Simulation summary

SrV2C2 (strontium vanadium carbide) (space group P4mm), ↑↓↑↓ spin stacking of (110) planes by DFT (PBE) -> magnetic moment 0.00 μB/atom
NbW2S4Se2 (space group Cm) by PBE+D3(BJ) -> density 7.435 g/cm³, mean distance to the nearest neighbour 2.443 Å, lattice constant a 12.27 Å, lattice constant b 3.256 Å, lattice constant c 9.605 Å, β of the conventional cell 119.6 °
LiBa2LaTi4O12 (space group I4/mmm) by r2SCAN0 -> theoretical band gap 4.49 eV
VSiCSn (space group R3m) by rev-vdW-DF2 -> magnetic moment 0.34 μB/atom
Ir3VO6 (iridium vanadium oxide) (space group R3) by DFT (PBEsol) -> density 11.32 g/cm³, mean distance to the nearest neighbour 2.025 Å, lattice constant a 5.192 Å, lattice constant c 13.64 Å, mean distance from the Ir site to its 6 nearest neighbours 2.064 Å
RuPtAgAl intermetallic (space group F-43m) by DFT (PBEsol) -> elastic constant C44 93.87 GPa, Poisson's ratio (Hill average) 0.376, longitudinal speed of sound in a polycrystal 4.787 km/s, transverse speed of sound in a polycrystal 2.133 km/s, elastic Debye temperature 293.2 K
InS (indium sulfide), 2D sheet by PBE+D4 -> electron affinity 4.50 eV
AlGa3B2N6 (space group Cm), at 2.5 GPa by DFT (LDA) -> volume 9.0 Å³/atom